Computed values

r2SCAN run on GaAlO3 (R32), R32-type order, 12% pairs of dissimilar atoms (remark: doubtful: it includes the strain energy of another functional's geometry) finished: ΔEf = -2.72 eV/atom
LDA run on SnZr3SSe7 (P3m1) (remark: doubtful: the gap is so narrow that the bands may be crossed or inverted) finished: theoretical Eg (direct) = 0.759 eV